First-principles data

Formula	Space group	Case	Theory	Remark	Result
Nb3MoCu2Al6	No. 156	-	optB88-vdW	doubtful: it includes the strain energy of another functional's geometry	mixing enthalpy with respect to P63/mmc Nb2CuAl3 and P63/mmc Mo2CuAl3 -10.34 meV per atom
Sr2ZnPAs	Cmc21	(100) surface, 6.3 Å film	DFT-r2SCAN	-	surface energy σ 0.97 J m-2
SnGe3S2Te2	No. 6	substitutional P impurity at the S site (PS) (5-fold site), 1 in 8	DFT-HSE06	-	substitution energy 1.14 eV
Ba2CaFeO6	No. 225	-	DFT-PBEsol	-	elastic tensor component C44 48.49 GPa; largest atomic spin magnetic moment 2.199 μ_B; isotropic Poisson ratio (VRH) 0.286; isotropic aggregate V_P 5.932 km/s; transverse sound velocity v_t of the polycrystalline aggregate 3.246 km/s; Debye temperature (elastic) 451.5 K
In2S2Se	-	neutral missing S atom (VS) in a sheet, 35-atom cell	DFT-HSE06	-	calculated maximum gap around the Fermi energy 1.393 eV; calculated energy separation between the highest filled and lowest empty states 0.000 eV
In3Ga3P2As4	No. 1	neutral antisite In on the As sublattice (InAs) (site 1 of 4), 24-atom cell, from the pure elements	DFT-r2SCAN	doubtful	ΔE_f 2.02 eV
YbOBr	P4/nmm	I substituting for Br, 1 in 8	HSE06+D3(BJ)	4f levels left out	calculated energy separation between the highest filled and lowest empty states 5.168 eV
HfTaAl4	No. 216	neutral antisite Al on the Ta sublattice (AlTa), 24-atom cell, from the pure elements	DFT-PBEsol	-	ΔE_f 1.22 eV
molybdenum mononitride	No. 156	substitutional Ru impurity at the Mo site (RuMo), 1 in 18	SG4	doubtful: it includes the strain energy of another functional's geometry	substitution energy 1.69 eV
dilithium hexafluorozirconate(10-11) surface	No. 162	9.5 Å film	DFT-HSE06	-	valence band maximum below the vacuum level 11.31 eV
MgAg2Cu(1 0 0) surface	No. 119	5.9 Å film	r2SCAN+rVV10	-	D(E) averaged from about 0.2 eV below to about 0.2 eV above E_F 0.364 states/eV per atom
Y2Ta2C3(0 0 1) surface	No. 12	10.9 Å film	DFT-r2SCAN	-	average nearest-neighbor distance 2.196 angstrom; vertical distance between the film's topmost and bottommost nuclei 8.878 angstrom; separation of the closest pair of atoms 2.008 angstrom
MgIn2SeSTe2	No. 1	-	DFT-PBEsol	-	transverse sound velocity v_t of the polycrystalline aggregate 1.694 km/s; Debye temperature (elastic) 179.8 K
Ag2TlAsS4(0 1 0) surface	No. 23	10.2 Å film	HISS	-	calculated VBM–CBM gap 2.44 eV
MoNi9Ga2	P4/mmm	neutral Ni vacancy (site 1 of 4), 48-atom cell	r2SCAN+rVV10	-	D(E) averaged from about 0.4 eV below to about 0.4 eV above E_F 0.694 states/eV per atom
La2NiSn4	Amm2	-	r2SCAN+rVV10	-	D(E) averaged from about 0.2 eV below to about 0.2 eV above E_F 0.437 states/eV per atom
Co6NiPd	Pmm2	-	PBEsol+DMFT	-	largest local d moment surviving at long times in the paramagnet 0.897 μ_B; largest instantaneous d-electron local moment 1.651 μ_B; quasiparticle mass enhancement 2.287
K2HF	R-3m	-	DFT-PBEsol	-	Debye temperature (elastic) 322.4 K
Pd5Ag4Zn(1 1 0) surface	No. 123	6.0 Å film	HSE12	doubtful: it includes the strain energy of another functional's geometry	surface energy σ 1.18 J m-2
EuNiGe3	I4mm	(100) surface, 4.3 Å film	DFT-r2SCAN	-	E_vac − E_F 4.13 eV
InSbO3	-	substitutional Hg impurity at the In site (HgIn) in a sheet, 1 in 6	DFT-PBEsol	-	substitution energy 4.49 eV
Y6BiSe5	C2/m	neutral B interstitial, 36-atom cell, from the pure elements	r2SCAN+SOC	doubtful: it includes the strain energy of another functional's geometry	ΔE_f 2.69 eV
Fe2Pt2Ni3	C2/m	-	DFT-PBEsol	-	heat of formation -0.12 eV atom⁻¹
HfZrTiPd4As4	P1	neutral Zr interstitial, 33-atom cell	DFT-r2SCAN	-	maximum displacement of a host atom from its unrelaxed position 0.132 angstrom